Simulation summary

At the r2SCAN+rVV10 level, Li2ZnSiTe4 [I-42m] shows a shear modulus of 14 GPa and a Young's modulus of 36 GPa.

According to AFQMC on cohesion (against r2SCAN), CsNbN2 [Fd-3m] has a correction by AFQMC to the cohesive energy of 0.14 eV per atom.

At the r2SCAN+rVV10 level, the (010) facet of Li2B2O4(OH)4 [P21/c] shows a surface energy of 0.50 J/m2.

At the r2SCAN+rVV10 level, SrZrGeO5 [C2/c] shows a formation energy of -3.04 eV/atom.

At the r2SCAN level, the (110) surface of B2 MnZn [Pm-3m] shows a work function of 4.57 eV.

According to HSE06, Li2CdGeS4 [I-4] has a calculated band gap of 3.78 eV. Experiment gives Li2CdGeS4 (Pmn21) an optical gap of 3.1 eV (diffuse-reflectance spectroscopy).

At the r2SCAN level, ZrTiSi2 [Pmc21] shows a magnetic moment of 0.00 μB/atom.

According to r2SCAN, Sc2Ni2Pb [Cmmm] has a formation energy of -0.49 eV/atom.

At the r2SCAN+rVV10 level, BaInAlTe4 [P4/nbm] shows a formation energy of -1.01 eV/atom.

At the r2SCAN level, Ga2SiS [I-42d] shows a shear modulus of 41 GPa and a Young's modulus of 102 GPa.

According to r2SCAN, the (010) facet of marcasite iron disulphide (treated as non-magnetic) has a surface energy of 1.39 J/m2.

At the r2SCAN level, Nb5B6 [Cmmm] shows a magnetic moment of 0.00 μB/atom.

At the r2SCAN+rVV10 level, CsK2Sb [Fm-3m] shows a formation energy of -0.59 eV/atom.

At the r2SCAN+rVV10 level, CuAl2AsSe2 [I-4m2] shows a magnetic moment of 0.00 μB/atom.

According to r2SCAN, Hf3NiP2 [Pnma] has a magnetic moment of 0.00 μB/atom.

At the the RPA on formation and cohesion (on r2SCAN's orbitals) level, La2Pt8B [Amm2] shows a formation energy by the RPA of -0.819 eV per atom.

According to GW (G0W0 from r2SCAN), AgInSiSe4 [I-4] has a calculated band gap of 2.54 eV.

At the r2SCAN level, the (001) facet of orthorhombic tricopper germanide shows a work function of 4.63 eV. In experiments on Cu3Ge (ε1, orthorhombic, Pmmn), the work function is 4.47 eV (film, epitaxial on c-plane sapphire, average, calibrated against HOPG, KPFM).

According to r2SCAN, the (110) surface of Na2HgGeSe4 [I-4] has a surface energy of 0.30 J/m2.

At the r2SCAN+U level, olivine FePO4 [Pnma] shows a density of 3.64 g/cm³. Experiment gives FePO4 (Pnma) a density of 3.672 g/cm³ (heterosite, calculated from X-ray cell).

According to HSE06, SrB2C2 [I4/mcm] has a calculated least direct gap of 1.41 eV.

According to G0W0 from HSE06, LiPrS2 [R-3m] (remark: 4f levels left out) has a least direct gap by G0W0 from HSE06 of 4.32 eV and an excess of the least direct gap over the band gap by G0W0 from HSE06 of 0.86 eV.

At the r2SCAN level, AlSiCN [Pmn21] shows a density of 3.24 g/cm³, an energy above competing phases of 53 meV/atom and a cohesive energy of 6.08 eV/atom.

At the r2SCAN level, the (001) surface of Cs3Mg2F7 [I4/mmm] shows an ionization potential of 5.85 eV.